With r2SCAN meta-GGA, we obtain for AlIr4B3 (Pmmm) a perceptual lightness L* of 71, a redness (a*) of 0.00, a CIE b* of -2 and a C* value in CIELAB color space of 2.
With r2SCAN meta-GGA, we obtain for YPd2Sb (Fm-3m) a perceptual lightness L* of 80, a redness (a*) of 1, a CIE b* of 23 and a C* value in CIELAB color space of 23.
Calculations on Pd20Sb7 (R-3) with r2SCAN meta-GGA yield a perceptual lightness L* of 78, a redness (a*) of 0.00, a CIE b* of 7 and a C* value in CIELAB color space of 7.
With r2SCAN meta-GGA, we obtain for Rh3NbTa2 (Pmma) a perceptual lightness L* of 81, a redness (a*) of 1, a CIE b* of 1 and a C* value in CIELAB color space of 2.
Calculations on Y6CTe3S2 (C2/m) with r2SCAN meta-GGA yield a perceptual lightness L* of 62, a redness (a*) of -5, a CIE b* of 7 and a C* value in CIELAB color space of 8.
Calculations on Zn2Pd3Y (P6/mmm) with r2SCAN meta-GGA yield a perceptual lightness L* of 82, a redness (a*) of -2, a CIE b* of 0.00 and a C* value in CIELAB color space of 2.
With r2SCAN meta-GGA, we obtain for ordered Nb2Ga0.5Al0.5 (P4/mcc) a perceptual lightness L* of 80, a redness (a*) of -2, a CIE b* of 1 and a C* value in CIELAB color space of 2.
With r2SCAN meta-GGA, we obtain for Pt8Mg2As (P4/mmm) a perceptual lightness L* of 85, a redness (a*) of 1, a CIE b* of 1 and a C* value in CIELAB color space of 2.